[r2SCAN] LiNi₃N (Pm-3m, cubic): magnetic moment per atom = 0.28 μB/atom
[r2SCAN] K₉Ca₃Rh₄Si₄ (Fmmm, orthorhombic): magnetic moment per atom = 0.00 μB/atom
[r²SCAN+rVV10] Na₅PS₄Br₂ (Amm2, orthorhombic): magnetic moment per atom = 0.00 μB/atom
[r2SCAN] Na₃Mg₃HgPb₂ (P-62m, hexagonal): magnetic moment per atom = 0.00 μB/atom
[r²SCAN+rVV10] ScGaP₂S₆ (R3, rhombohedral): magnetic moment per atom = 0.00 μB/atom
[r2SCAN] YBi2O4Cl (P4/mmm): magnetic moment per atom = 0.00 μB/atom
[r²SCAN+rVV10] Cd₂SiS₄ (I-42m, tetragonal): magnetic moment per atom = 0.00 μB/atom
[HSE06] AlPN₂ (Cc, monoclinic): magnetic moment per atom = 0.00 μB/atom
[r²SCAN+rVV10] Li₂Cu₃Si (R-3m, rhombohedral): magnetic moment per atom = 0.00 μB/atom
[r²SCAN+rVV10] In₂SiF₆ (C2/m, monoclinic): magnetic moment per atom = 0.00 μB/atom
[r2SCAN] CsHBr4 (Cm): magnetic moment per atom = 0.00 μB/atom
[r²SCAN+rVV10] Hf₂SnN₃ (R-3m, rhombohedral): magnetic moment per atom = 0.00 μB/atom